Relaxed structures from a DFT study of Be on Si's site at the perfect screw dislocation in Si (Fd-3m)

They can include metastable forms and reference structures, such as a clean host or a free molecule. Learned potentials proposed many of the starting structures, and made any amorphous part.

The defect in the dipole's cell (BeSi575, charge +2), relaxed in r2SCAN:
576
Lattice="20.3435 -18.8596 1.9249 19.8426 18.8596 -1.9245 0 0 15.3992" pbc="T T T"
Si 28.891 9.823 -0.954
Si 13.28 8.959 -0.697
Si 26.659 9.074 -0.735
Si 13.275 6.603 -0.629
Si 15.499 9.767 -0.555
Si 24.406 13.011 -0.576
Si 17.765 5.874 -0.468
Si 24.45 5.923 -0.539
Si 19.983 6.679 -0.457
Si 19.972 9.038 -0.498
Si 22.193 9.842 -0.54
Si 15.495 12.126 -0.522
Si 22.184 12.204 -0.485
Si 17.712 12.929 -0.445
Si 17.795 3.518 -0.326
Si 17.687 15.287 -0.307
Si 19.897 16.102 -0.288
Si 13.571 -0.45 0.045
Si 15.739 0.362 -0.033
Si 32.179 0.374 0.028
Si 39.022 0.382 0.015
Si 19.823 18.455 -0.038
Si 5.581 0.44 0.082
Si 29.085 0.536 0.333
Si 24.689 -3.496 0.375
Si 13.504 -2.808 0.359
Si 5.476 2.784 0.362
Si 34.508 3.482 0.407
Si 26.927 -2.696 0.521
Si 11.316 -3.696 0.645
Si 32.269 2.699 0.567
Si 7.71 3.506 0.61
Si 11.306 -6.014 0.721
Si 7.705 5.881 0.703
Si 29.15 -6.673 0.824
Si 30.021 6.687 0.853
Si 30.022 9.043 0.925
Si 9.052 -6.678 1.045
Si 9.921 6.647 1.047
Si 9.924 9.01 0.963
Si 31.358 -5.895 1.176
Si 31.339 -3.52 1.239
Si 27.772 3.686 1.241
Si 27.774 6.009 1.17
Si 12.159 9.756 1.187
Si 25.545 9.852 1.235
Si 12.202 2.675 1.346
Si 14.409 5.838 1.339
Si 25.54 12.218 1.3
Si 6.755 -2.662 1.379
Si 16.63 6.64 1.434
Si 23.33 6.703 1.396
Si 16.623 8.998 1.384
Si 23.319 9.064 1.368
Si 18.843 9.802 1.428
Si 14.372 12.911 1.391
Si 4.537 -3.484 1.503
Si 33.564 -2.8 1.535
Si 25.595 2.791 1.514
Si 14.424 3.48 1.488
Si 21.11 5.902 1.473
Si 18.832 12.16 1.474
Si 21.049 12.966 1.463
Si 10.28 -0.547 1.605
Si 18.925 2.735 1.629
Si 21.138 3.543 1.604
Si 21.018 15.322 1.609
Si 33.428 -0.45 1.839
Si 25.619 0.425 1.79
Si 16.793 -0.429 1.947
Si 23.423 -0.382 1.878
Si 2.174 0.414 1.91
Si 12.403 0.353 1.881
Si 19.004 0.383 1.893
Si 35.67 0.363 1.929
Si 6.664 -0.338 2.03
Si 19.136 -16.125 2.191
Si 21.351 -15.31 2.208
Si 21.304 -3.534 2.195
Si 16.84 -2.782 2.182
Si 23.523 -2.723 2.24
Si 21.339 -12.952 2.339
Si 19.099 -6.694 2.337
Si 21.32 -5.891 2.345
Si 14.624 -3.582 2.288
Si 35.637 2.707 2.283
Si 4.349 3.571 2.287
Si 16.876 -12.217 2.382
Si 23.559 -12.15 2.411
Si 16.875 -9.854 2.43
Si 23.566 -9.79 2.44
Si 19.099 -9.054 2.385
Si 14.635 -5.938 2.422
Si 14.648 -13.013 2.477
Si 25.802 -6.628 2.506
Si 10.149 -2.769 2.513
Si 12.416 -9.08 2.628
Si 25.786 -8.985 2.576
Si 12.417 -6.732 2.633
Si 28.068 -3.498 2.572
Si 31.149 3.525 2.591
Si 28.038 -5.867 2.695
Si 8.806 2.865 2.656
Si 31.149 5.882 2.717
Si 28.859 0.581 2.844
Si 8.7 0.56 2.933
Si 28.892 9.839 2.904
Si 7.93 -5.861 3.036
Si 11.056 5.844 3.038
Si 32.504 -6.752 3.096
Si 28.908 2.887 3.099
Si 26.662 9.081 3.141
Si 7.939 -3.492 3.157
Si 30.271 -2.771 3.211
Si 11.056 3.478 3.181
Si 13.281 6.626 3.226
Si 26.667 6.724 3.151
Si 13.276 8.987 3.157
Si 24.448 5.928 3.316
Si 15.5 9.775 3.295
Si 22.19 9.836 3.308
Si 15.491 12.134 3.327
Si 24.402 13.001 3.263
Si 34.702 -3.589 3.449
Si 24.47 3.568 3.439
Si 17.759 5.866 3.38
Si 19.979 6.672 3.389
Si 19.969 9.032 3.35
Si 22.181 12.196 3.363
Si 17.709 12.937 3.407
Si 3.384 -2.718 3.484
Si 15.568 2.696 3.467
Si 22.26 2.765 3.547
Si 17.785 3.508 3.518
Si 17.683 15.295 3.547
Si 36.912 -2.788 3.558
Si 19.893 16.105 3.568
Si 26.811 -0.339 3.708
Si 3.225 -0.377 3.826
Si 20.137 -0.401 3.833
Si 36.851 -0.433 3.803
Si 15.612 0.354 3.824
Si 22.339 0.412 3.795
Si 39.06 0.382 3.844
Si 19.815 18.456 3.842
Si 13.384 -0.456 3.927
Si 5.393 0.435 3.9
Si 32.511 0.365 3.901
Si 22.48 -16.095 4.107
Si 18.016 -15.345 4.148
Si 17.965 -3.564 4.119
Si 20.18 -2.753 4.093
Si 24.659 -3.484 4.23
Si 13.491 -2.8 4.208
Si 30.403 -0.559 4.164
Si 5.462 2.793 4.213
Si 18 -12.986 4.287
Si 24.681 -12.933 4.337
Si 20.222 -12.181 4.273
Si 20.222 -9.82 4.312
Si 15.761 -6.717 4.334
Si 22.448 -6.655 4.295
Si 17.981 -5.92 4.257
Si 26.879 -2.668 4.349
Si 34.513 3.495 4.269
Si 13.54 -12.226 4.449
Si 15.76 -9.075 4.371
Si 22.445 -9.017 4.352
Si 24.671 -5.85 4.389
Si 32.293 2.691 4.412
Si 26.905 -12.153 4.507
Si 13.54 -9.874 4.509
Si 26.91 -9.798 4.516
Si 11.256 -3.52 4.459
Si 7.649 3.681 4.496
Si 11.265 -5.893 4.557
Si 7.664 5.999 4.568
Si 29.152 -6.692 4.683
Si 30.017 6.673 4.703
Si 29.139 -9.05 4.762
Si 9.928 9.016 4.816
Si 30.017 9.033 4.773
Si 9.047 -6.658 4.904
Si 9.917 6.659 4.893
Si 31.402 -6.028 5.012
Si 27.8 5.904 5.036
Si 31.414 -3.707 5.083
Si 27.81 3.534 5.13
Si 12.158 9.763 5.062
Si 25.53 9.876 5.085
Si 6.762 -2.694 5.201
Si 12.212 2.646 5.223
Si 14.409 5.826 5.187
Si 23.32 6.705 5.246
Si 16.623 8.996 5.233
Si 23.313 9.065 5.218
Si 25.526 12.231 5.154
Si 4.54 -3.501 5.342
Si 14.434 3.463 5.343
Si 21.103 5.903 5.321
Si 16.631 6.634 5.285
Si 18.845 9.801 5.277
Si 18.834 12.162 5.323
Si 14.376 12.907 5.253
Si 21.053 12.969 5.313
Si 33.594 -2.815 5.385
Si 25.587 2.786 5.37
Si 8.678 0.529 5.456
Si 18.916 2.735 5.474
Si 21.128 3.545 5.451
Si 21.024 15.328 5.459
Si 25.697 0.438 5.638
Si 33.663 -0.457 5.728
Si 6.555 -0.371 5.737
Si 16.795 -0.433 5.746
Si 23.476 -0.373 5.74
Si 18.991 0.381 5.712
Si 2.178 0.412 5.811
Si 35.822 0.36 5.794
Si 12.3 0.323 5.875
Si 19.151 -16.126 6.037
Si 16.833 -2.784 6.021
Si 21.364 -15.316 6.053
Si 14.619 -3.588 6.132
Si 21.302 -3.528 6.053
Si 23.517 -2.717 6.101
Si 35.668 2.702 6.124
Si 4.347 3.571 6.143
Si 21.347 -12.958 6.187
Si 16.881 -12.208 6.236
Si 19.101 -9.049 6.238
Si 19.099 -6.69 6.191
Si 21.319 -5.886 6.198
Si 14.66 -13.007 6.337
Si 23.567 -12.158 6.26
Si 16.879 -9.849 6.283
Si 23.565 -9.8 6.289
Si 14.634 -5.943 6.263
Si 25.791 -9.019 6.42
Si 12.408 -6.722 6.435
Si 25.791 -6.656 6.35
Si 28.017 -3.508 6.392
Si 8.813 2.751 6.364
Si 31.122 3.49 6.448
Si 12.407 -9.079 6.452
Si 28.014 -5.875 6.538
Si 10.16 -2.879 6.506
Si 31.135 5.859 6.564
Si 30.362 -0.588 6.664
Si 28.889 9.826 6.75
Si 10.263 -0.574 6.781
Si 7.914 -5.856 6.895
Si 30.26 -2.897 6.924
Si 11.038 5.837 6.881
Si 32.502 -6.744 6.995
Si 7.91 -3.491 7.035
Si 11.024 3.47 7.003
Si 26.653 6.736 6.96
Si 13.281 8.955 7.004
Si 26.654 9.084 6.968
Si 28.911 2.767 7.064
Si 13.276 6.6 7.071
Si 15.499 9.766 7.146
Si 24.406 13.01 7.125
Si 17.767 5.872 7.232
Si 24.442 5.928 7.162
Si 19.986 6.676 7.243
Si 19.972 9.036 7.202
Si 22.194 9.84 7.161
Si 15.493 12.125 7.183
Si 22.184 12.202 7.215
Si 34.702 -3.598 7.311
Si 3.398 -2.721 7.329
Si 15.586 2.703 7.327
Si 24.459 3.571 7.29
Si 17.709 12.93 7.259
Si 36.908 -2.787 7.42
Si 22.247 2.766 7.392
Si 17.798 3.516 7.374
Si 17.678 15.288 7.402
Si 19.889 16.102 7.419
Si 32.384 0.316 7.589
Si 22.297 0.411 7.619
Si 3.344 -0.378 7.693
Si 13.576 -0.45 7.744
Si 20.092 -0.402 7.673
Si 26.663 -0.378 7.677
Si 36.864 -0.437 7.708
Si 15.747 0.361 7.666
Si 39.047 0.383 7.723
Si 19.807 18.453 7.687
Si 5.574 0.438 7.786
Si 20.164 -2.754 7.943
Si 28.771 0.543 7.945
Si 22.477 -16.093 7.969
Si 18.032 -15.339 7.995
Si 17.951 -3.561 7.968
Si 18.01 -12.983 8.134
Si 20.227 -12.18 8.12
Si 22.443 -6.663 8.144
Si 17.97 -5.919 8.107
Si 24.652 -3.506 8.08
Si 13.506 -2.808 8.059
Si 5.473 2.783 8.063
Si 34.516 3.471 8.101
Si 24.683 -12.933 8.197
Si 20.224 -9.822 8.16
Si 15.752 -9.077 8.222
Si 22.444 -9.021 8.2
Si 15.749 -6.718 8.186
Si 24.663 -5.865 8.236
Si 26.869 -2.701 8.222
Si 32.3 2.646 8.225
Si 13.524 -12.223 8.298
Si 11.318 -3.695 8.345
Si 7.707 3.504 8.31
Si 26.899 -12.135 8.405
Si 13.524 -9.858 8.356
Si 26.906 -9.785 8.392
Si 11.306 -6.013 8.421
Si 7.703 5.878 8.402
Si 29.144 -6.682 8.527
Si 29.141 -9.044 8.613
Si 30.016 6.676 8.552
Si 30.021 9.036 8.625
Si 9.052 -6.676 8.747
Si 9.919 6.642 8.747
Si 9.922 9.004 8.663
Si 31.36 -5.921 8.872
Si 27.76 3.688 8.941
Si 27.766 6.007 8.869
Si 12.156 9.748 8.887
Si 25.545 9.852 8.941
Si 31.347 -3.554 8.961
Si 12.202 2.675 9.046
Si 14.409 5.838 9.04
Si 25.541 12.218 9.003
Si 6.755 -2.662 9.079
Si 16.631 6.638 9.134
Si 23.33 6.704 9.102
Si 16.623 8.997 9.085
Si 23.319 9.064 9.07
Si 18.843 9.8 9.128
Si 14.364 12.907 9.097
Si 4.536 -3.485 9.204
Si 33.568 -2.809 9.233
Si 25.577 2.791 9.217
Si 14.425 3.48 9.189
Si 21.11 5.901 9.176
Si 18.831 12.159 9.176
Si 21.049 12.964 9.163
Si 10.283 -0.546 9.304
Si 18.926 2.734 9.333
Si 21.139 3.542 9.311
Si 21.017 15.321 9.311
Si 33.459 -0.464 9.536
Si 25.507 0.43 9.518
Si 23.345 -0.383 9.6
Si 2.162 0.41 9.625
Si 12.406 0.353 9.581
Si 19.007 0.383 9.602
Si 35.674 0.355 9.627
Si 16.796 -0.429 9.652
Si 6.664 -0.338 9.73
Si 19.147 -16.123 9.893
Si 21.357 -15.309 9.909
Si 21.29 -3.539 9.9
Si 16.84 -2.783 9.884
Si 23.5 -2.725 9.945
Si 21.342 -12.952 10.039
Si 19.093 -6.697 10.038
Si 21.312 -5.895 10.046
Si 14.624 -3.583 9.989
Si 35.642 2.701 9.98
Si 4.346 3.568 9.989
Si 16.877 -12.219 10.081
Si 23.56 -12.152 10.111
Si 16.875 -9.858 10.13
Si 23.564 -9.793 10.14
Si 19.097 -9.057 10.085
Si 14.634 -5.939 10.123
Si 14.654 -13.023 10.174
Si 25.792 -6.636 10.203
Si 10.151 -2.768 10.212
Si 12.414 -9.084 10.328
Si 25.782 -8.99 10.275
Si 12.417 -6.735 10.333
Si 28.044 -3.507 10.256
Si 31.154 3.483 10.263
Si 28.024 -5.872 10.392
Si 28.816 0.547 10.428
Si 8.805 2.866 10.356
Si 31.152 5.849 10.402
Si 8.702 0.56 10.632
Si 28.893 9.837 10.602
Si 7.93 -5.86 10.737
Si 11.055 5.843 10.739
Si 32.499 -6.763 10.8
Si 28.914 2.845 10.77
Si 26.665 9.073 10.845
Si 7.94 -3.491 10.856
Si 30.243 -2.774 10.881
Si 11.055 3.477 10.881
Si 13.28 6.626 10.926
Si 26.673 6.712 10.859
Si 13.274 8.988 10.86
Si 24.45 5.928 11.023
Si 15.499 9.775 10.995
Si 22.19 9.835 11.009
Si 15.488 12.133 11.03
Si 24.403 13 10.964
Si 17.759 5.866 11.081
Si 19.979 6.672 11.091
Si 19.969 9.031 11.05
Si 22.182 12.195 11.063
Si 17.706 12.936 11.107
Si 34.676 -3.595 11.161
Si 3.383 -2.719 11.185
Si 15.568 2.696 11.169
Si 17.785 3.507 11.221
Si 24.478 3.57 11.15
Si 17.676 15.295 11.248
Si 36.888 -2.788 11.269
Si 22.266 2.765 11.257
Si 19.888 16.104 11.268
Si 26.794 -0.343 11.371
Si 3.227 -0.379 11.531
Si 36.78 -0.439 11.54
Si 15.614 0.354 11.527
Si 22.331 0.414 11.533
Si 19.804 18.455 11.544
Si 13.385 -0.456 11.628
Si 20.133 -0.399 11.557
Si 32.41 0.334 11.551
Si 5.393 0.435 11.602
Si 39.011 0.375 11.572
Si 22.477 -16.098 11.812
Si 18.015 -15.347 11.848
Si 17.964 -3.564 11.823
Si 20.178 -2.753 11.801
Si 30.293 -0.576 11.814
Si 24.66 -3.488 11.925
Si 13.491 -2.8 11.908
Si 5.462 2.793 11.914
Si 18.001 -12.988 11.985
Si 24.678 -12.937 12.038
Si 20.221 -12.182 11.973
Si 20.221 -9.822 12.012
Si 15.759 -6.72 12.035
Si 22.446 -6.657 11.993
Si 17.98 -5.921 11.958
Si 26.879 -2.668 12.046
Si 34.498 3.486 11.96
Si 13.536 -12.237 12.142
Si 15.758 -9.079 12.07
Si 22.444 -9.019 12.052
Si 24.668 -5.852 12.087
Si 32.282 2.668 12.104
Si 26.901 -12.158 12.207
Si 13.539 -9.882 12.207
Si 26.905 -9.805 12.215
Si 11.257 -3.52 12.159
Si 7.649 3.681 12.197
Si 11.265 -5.894 12.256
Si 7.664 5.999 12.268
Si 29.142 -6.707 12.375
Si 30.024 6.663 12.39
Si 29.133 -9.06 12.46
Si 9.927 9.017 12.516
Si 30.019 9.025 12.466
Si 9.048 -6.66 12.603
Si 9.917 6.66 12.593
Si 31.385 -6.035 12.708
Si 27.819 5.87 12.736
Si 31.35 -3.724 12.778
Si 27.849 3.487 12.83
Si 12.154 9.77 12.763
Si 25.532 9.873 12.786
Si 6.765 -2.693 12.899
Si 12.211 2.646 12.923
Si 14.407 5.827 12.887
Si 23.322 6.705 12.95
Si 16.623 8.996 12.932
Si 23.314 9.066 12.919
Si 25.528 12.228 12.854
Si 4.543 -3.502 13.041
Si 14.432 3.464 13.042
Si 21.103 5.905 13.024
Si 16.63 6.635 12.984
Si 18.845 9.801 12.976
Si 18.835 12.161 13.02
Si 14.37 12.909 12.952
Si 21.055 12.969 13.01
Si 33.533 -2.836 13.098
Si 25.615 2.776 13.073
Si 8.681 0.53 13.153
Si 18.918 2.736 13.177
Si 21.13 3.547 13.155
Si 21.028 15.328 13.154
Si 6.561 -0.371 13.436
Si 18.987 0.383 13.426
Si 25.784 0.433 13.356
Si 33.44 -0.487 13.458
Si 16.793 -0.432 13.453
Si 23.532 -0.37 13.46
Si 35.67 0.343 13.539
Si 2.172 0.412 13.512
Si 12.299 0.323 13.575
Si 19.139 -16.13 13.741
Si 16.832 -2.783 13.724
Si 21.355 -15.322 13.756
Si 14.619 -3.588 13.834
Si 21.313 -3.524 13.754
Si 23.536 -2.715 13.804
Si 35.629 2.694 13.829
Si 4.345 3.571 13.844
Si 21.342 -12.962 13.888
Si 16.876 -12.212 13.932
Si 19.101 -9.049 13.937
Si 19.103 -6.689 13.891
Si 21.325 -5.884 13.899
Si 14.655 -13.013 14.032
Si 23.563 -12.161 13.961
Si 16.878 -9.85 13.982
Si 23.565 -9.801 13.989
Si 25.796 -6.656 14.044
Si 14.633 -5.944 13.963
Si 12.408 -9.081 14.149
Si 25.792 -9.019 14.119
Si 12.408 -6.724 14.134
Si 28.057 -3.506 14.07
Be 30.296 -0.65 14.131
Si 8.815 2.752 14.063
Si 31.142 3.521 14.142
Si 28.02 -5.868 14.23
Si 10.16 -2.879 14.205
Si 31.145 5.88 14.261
Si 10.262 -0.574 14.481
Si 7.914 -5.857 14.594
Si 30.28 -2.761 14.61
Si 11.039 5.838 14.581
Si 32.493 -6.735 14.696
Si 7.91 -3.492 14.734
Si 11.025 3.472 14.703
Si 26.664 6.722 14.654
Si 28.963 2.754 14.792
Si 34.686 -3.595 15.009
Si 3.402 -2.72 15.025
Si 15.584 2.704 15.026
Si 24.474 3.564 14.985
Si 36.896 -2.791 15.118
Si 22.259 2.765 15.091
Si 22.328 0.41 15.322
Si 3.354 -0.376 15.385
Si 20.112 -0.4 15.376
Si 26.886 -0.374 15.368
Si 36.821 -0.441 15.399
Si 20.173 -2.752 15.643
Si 22.474 -16.093 15.669
Si 18.009 -15.352 15.695
Si 17.957 -3.558 15.668
Si 17.997 -12.991 15.833
Si 20.22 -12.185 15.819
Si 22.454 -6.658 15.843
Si 17.974 -5.916 15.806
Si 24.683 -12.932 15.897
Si 20.223 -9.823 15.859
Si 15.756 -9.072 15.92
Si 22.446 -9.02 15.899
Si 15.752 -6.714 15.885
Si 24.681 -5.858 15.934
Si 13.532 -12.211 15.994
Si 26.899 -12.133 16.105
Si 13.527 -9.849 16.054
Si 26.908 -9.782 16.092
Si 29.143 -9.037 16.313
